Computed values

Crystal; Symmetry; Theory; Remark; Magnetization M [Bohr magnetons per atom]
BeMgSi2As4; I-4, tetragonal; HSE06; -; 0.0
Nb4TiHf2C5; P-3m1, trigonal; r2SCAN; -; 0.0
Zr6GeN2Te; Pmmn, orthorhombic; PBEsol; -; 0.0
HfPt11B3; P-6m2; r2SCAN; -; 0.0
Ti6CoSi2; P-62m; r2SCAN+rVV10; -; 0.0
Mn15SrTeS15; R3m, rhombohedral; HSE06; -; 0.2
TiY2N2Se2; I4_1/acd, tetragonal; r2SCAN; -; 0.0
Sn3Pt4Th6; I4/mcm, tetragonal; r2SCAN; -; 0.0
Li2TeF6; P-31m, trigonal; r2SCAN; -; 0.0
Hg2CaO2; P6_3/mmc, hexagonal; r2SCAN; -; 0.0
Ni8Fe7Ge8; F-43m, cubic; r2SCAN; -; 1.0
LiDyS2; R-3m; HSE06; 4f moments left out; 0.0
BeAl15Hf7O40As; P1, triclinic; r2SCAN0; -; 0.0
Zr2AsO2; P-3m1, trigonal; r2SCAN; -; 0.0
Sc4LaO6; Cmcm, orthorhombic; r2SCAN; -; 0.0
Pt4Rh3As8P6; P2_1/c, monoclinic; r2SCAN; -; 0.0
Nb6Sc5MgO24; P1, triclinic; r2SCAN; -; 0.0
Fe15LuGdSi15O48; P1, triclinic; r2SCAN+U; the magnetic order is undecided; 0.4
ZnPt2; I4/mmm, tetragonal; r2SCAN; -; 0.0
Cu4ScTh; F-43m, cubic; r2SCAN; -; 0.0
Cu2Pd3Ti; P-3m1, trigonal; r2SCAN; -; 0.0
SbSiN; Pca2_1, orthorhombic; r2SCAN; -; 0.0
Al4Y3CsTe2; P-6m2, hexagonal; r2SCAN; -; 0.0
La8PdTa6MoO32; P1; r2SCANh; -; 0.0